1. Li2CuO2 [No. 71]: r2SCAN meta-GGA Wulff shape elongation 1.14, Wulff shape flatness 1.39, area fraction of the dominant facet family in the Wulff shape 52 %, average surface energy of the equilibrium crystal shape 0.735 J/m^2, formation energy E_f of 5 nm NPs -1.491 eV atom⁻¹, sphericity (Wulff construction) 0.83
2. ScMoO4 [No. 60]: r2SCAN meta-GGA Wulff shape elongation 1.19, Wulff shape flatness 1.09, area fraction of the dominant facet family in the Wulff shape 49 %, average surface energy of the equilibrium crystal shape 1.019 J/m^2, formation energy E_f of 5 nm NPs -2.713 eV atom⁻¹, sphericity (Wulff construction) 0.93
3. Rh3Te8 [R-3]: r²SCAN+rVV10 Wulff shape elongation 1.12, Wulff shape flatness 1, area fraction of the dominant facet family in the Wulff shape 29 %, average surface energy of the equilibrium crystal shape 0.806 J/m^2, formation energy E_f of 5 nm NPs -0.257 eV atom⁻¹, sphericity (Wulff construction) 0.96
4. LiPdAg3 [No. 15]: r²SCAN+rVV10 Wulff shape elongation 1.01, Wulff shape flatness 1, average surface energy of the equilibrium crystal shape 1.231 J/m^2, formation energy E_f of 5 nm NPs 0.009 eV atom⁻¹, sphericity (Wulff construction) 0.95
5. CrNi6Zn [No. 123]: r2SCAN meta-GGA Wulff shape elongation 1, Wulff shape flatness 1.05, average surface energy of the equilibrium crystal shape 2.23 J/m^2, formation energy E_f of 5 nm NPs 0.133 eV atom⁻¹, sphericity (Wulff construction) 0.94, {001} Wulff area fraction 10.7 %
6. MoAlB MAB phase: r²SCAN+rVV10 Wulff shape elongation 1.02, Wulff shape flatness 1.2, area fraction of the dominant facet family in the Wulff shape 46 %, average surface energy of the equilibrium crystal shape 2.55 J/m^2, formation energy E_f of 5 nm NPs -0.247 eV atom⁻¹, sphericity (Wulff construction) 0.92
7. Heusler ThAu2In: r2SCAN meta-GGA Wulff shape elongation 1, Wulff shape flatness 1, average surface energy of the equilibrium crystal shape 1.038 J/m^2, formation energy E_f of 5 nm NPs -0.514 eV atom⁻¹, sphericity (Wulff construction) 0.97
8. Mn2P5O16 [No. 13]: r2SCAN meta-GGA Wulff shape elongation 1.01, Wulff shape flatness 1.14, area fraction of the dominant facet family in the Wulff shape 42 %, average surface energy of the equilibrium crystal shape 0.617 J/m^2, formation energy E_f of 5 nm NPs -2.168 eV atom⁻¹, sphericity (Wulff construction) 0.88
9. TiP [No. 194]: r2SCAN meta-GGA Wulff shape elongation 1.25, Wulff shape flatness 1, area fraction of the dominant facet family in the Wulff shape 50 %, average surface energy of the equilibrium crystal shape 1.51 J/m^2, formation energy E_f of 5 nm NPs -1.125 eV atom⁻¹, sphericity (Wulff construction) 0.93
10. Zr2Ge [No. 140]: r2SCAN meta-GGA Wulff shape elongation 1, Wulff shape flatness 1.07, average surface energy of the equilibrium crystal shape 1.953 J/m^2, formation energy E_f of 5 nm NPs -0.500 eV atom⁻¹, sphericity (Wulff construction) 0.96
11. Mg2SnSiAs4 [No. 82]: r²SCAN+rVV10 Wulff shape elongation 1, Wulff shape flatness 1.05, area fraction of the dominant facet family in the Wulff shape 35 %, average surface energy of the equilibrium crystal shape 0.839 J/m^2, formation energy E_f of 5 nm NPs -0.235 eV atom⁻¹, sphericity (Wulff construction) 0.94
12. CaFe5As3 [No. 11]: r2SCAN meta-GGA Wulff shape elongation 1.02, Wulff shape flatness 1.095, area fraction of the dominant facet family in the Wulff shape 23 %, average surface energy of the equilibrium crystal shape 1.04 J/m^2, formation energy E_f of 5 nm NPs -0.190 eV atom⁻¹, sphericity (Wulff construction) 0.93
13. Nb2BN [Cmcm]: r2SCAN meta-GGA Wulff shape elongation 1.02, Wulff shape flatness 1.31, area fraction of the dominant facet family in the Wulff shape 52 %, average surface energy of the equilibrium crystal shape 2.13 J/m^2, formation energy E_f of 5 nm NPs -0.856 eV atom⁻¹, sphericity (Wulff construction) 0.86
14. Na5H13C4P2O16 [C2/c]: r2SCAN meta-GGA (remark: with most of the surface rearranged) Wulff shape elongation 1.26, Wulff shape flatness 1.39, area fraction of the dominant facet family in the Wulff shape 54 %, average surface energy of the equilibrium crystal shape 0.27 J/m^2, formation energy E_f of 5 nm NPs -1.406 eV atom⁻¹, sphericity (Wulff construction) 0.83
15. Ba9In4 [No. 87]: r²SCAN+rVV10 Wulff shape elongation 1.01, Wulff shape flatness 1, average surface energy of the equilibrium crystal shape 0.52 J/m^2, formation energy E_f of 5 nm NPs -0.227 eV atom⁻¹, sphericity (Wulff construction) 0.97
16. orthorhombic Ni3(AsO4)2: r²SCAN+U Wulff shape elongation 1.02, Wulff shape flatness 1.06, area fraction of the dominant facet family in the Wulff shape 29 %, average surface energy of the equilibrium crystal shape 1.19 J/m^2, formation energy E_f of 5 nm NPs -1.317 eV atom⁻¹, sphericity (Wulff construction) 0.96
17. LaNbSi [No. 129]: r2SCAN meta-GGA Wulff shape elongation 1, Wulff shape flatness 2.8, area fraction of the dominant facet family in the Wulff shape 55.2 %, average surface energy of the equilibrium crystal shape 0.92 J/m^2, formation energy E_f of 5 nm NPs -0.402 eV atom⁻¹, sphericity (Wulff construction) 0.78
18. Ta2NbS6 [No. 12]: r2SCAN meta-GGA Wulff shape elongation 1.01, area fraction of the dominant facet family in the Wulff shape 79 %
19. Hf3Zr2Ni2 [C2/m]: r2SCAN meta-GGA Wulff shape elongation 1.04, Wulff shape flatness 1.02, area fraction of the dominant facet family in the Wulff shape 28 %, average surface energy of the equilibrium crystal shape 1.904 J/m^2, formation energy E_f of 5 nm NPs 0.025 eV atom⁻¹
20. SrPdIn2 [Cmcm]: r²SCAN+rVV10 Wulff shape elongation 1, Wulff shape flatness 1.18, area fraction of the dominant facet family in the Wulff shape 30 %, average surface energy of the equilibrium crystal shape 0.952 J/m^2, formation energy E_f of 5 nm NPs -0.518 eV atom⁻¹, sphericity (Wulff construction) 0.95
21. CaSi4O9 [No. 188]: r2SCAN meta-GGA (remark: with most of the surface rearranged) Wulff shape elongation 1
22. Hf2NbC3 [No. 164]: r²SCAN+rVV10 Wulff shape elongation 1, Wulff shape flatness 1, area fraction of the dominant facet family in the Wulff shape 100 %, average surface energy of the equilibrium crystal shape 1.99 J/m^2, formation energy E_f of 5 nm NPs -0.768 eV atom⁻¹, sphericity (Wulff construction) 0.81
23. Sc5Se2 [No. 15]: r²SCAN+rVV10 Wulff shape elongation 1.1, Wulff shape flatness 1.03, area fraction of the dominant facet family in the Wulff shape 14 %, average surface energy of the equilibrium crystal shape 1.213 J/m^2, formation energy E_f of 5 nm NPs -0.785 eV atom⁻¹, sphericity (Wulff construction) 0.96
24. MoRu7 [No. 187]: r2SCAN meta-GGA Wulff shape elongation 1, Wulff shape flatness 1.05, area fraction of the dominant facet family in the Wulff shape 33 %, average surface energy of the equilibrium crystal shape 3.06 J/m^2, formation energy E_f of 5 nm NPs 0.293 eV atom⁻¹, sphericity (Wulff construction) 0.95
25. BeGeP2 [No. 122]: r²SCAN+rVV10 Wulff shape elongation 1.04, Wulff shape flatness 1, area fraction of the dominant facet family in the Wulff shape 29 %, average surface energy of the equilibrium crystal shape 1.34 J/m^2, formation energy E_f of 5 nm NPs -0.161 eV atom⁻¹, sphericity (Wulff construction) 0.96
26. MoSi2-type Zr2Pd: r2SCAN meta-GGA Wulff shape elongation 1, Wulff shape flatness 1.15, average surface energy of the equilibrium crystal shape 1.70 J/m^2, formation energy E_f of 5 nm NPs -0.219 eV atom⁻¹, sphericity (Wulff construction) 0.94
27. CaFe2O6 [No. 162]: r2SCAN meta-GGA Wulff shape elongation 1, average surface energy of the equilibrium crystal shape 1.042 J/m^2, formation energy E_f of 5 nm NPs -1.678 eV atom⁻¹
28. Fe2P-type Pd2Si: r2SCAN meta-GGA Wulff shape elongation 1, Wulff shape flatness 1.031, area fraction of the dominant facet family in the Wulff shape 44 %, average surface energy of the equilibrium crystal shape 1.52 J/m^2, formation energy E_f of 5 nm NPs -0.517 eV atom⁻¹, sphericity (Wulff construction) 0.97
29. Ba3Nb2O7 [No. 139]: r2SCAN meta-GGA Wulff shape elongation 1, Wulff shape flatness 2.04, area fraction of the dominant facet family in the Wulff shape 50 %, average surface energy of the equilibrium crystal shape 0.84 J/m^2, formation energy E_f of 5 nm NPs -2.953 eV atom⁻¹, sphericity (Wulff construction) 0.83
30. CaPd4P2 [No. 136]: r2SCAN meta-GGA Wulff shape elongation 1, Wulff shape flatness 1.09, average surface energy of the equilibrium crystal shape 1.11 J/m^2, formation energy E_f of 5 nm NPs -0.644 eV atom⁻¹, sphericity (Wulff construction) 0.94, {001} Wulff area fraction 1.9 %
31. Hg4CdTeSe4 [No. 119]: r²SCAN+rVV10 Wulff shape elongation 1, Wulff shape flatness 1.373, area fraction of the dominant facet family in the Wulff shape 42 %, average surface energy of the equilibrium crystal shape 0.30 J/m^2, formation energy E_f of 5 nm NPs -0.232 eV atom⁻¹, sphericity (Wulff construction) 0.90
32. Lu2Be2GeO7 [P-421m]: r2SCAN meta-GGA Wulff shape elongation 1.23, Wulff shape flatness 1, area fraction of the dominant facet family in the Wulff shape 57 %, average surface energy of the equilibrium crystal shape 1.333 J/m^2, formation energy E_f of 5 nm NPs -2.966 eV atom⁻¹, sphericity (Wulff construction) 0.89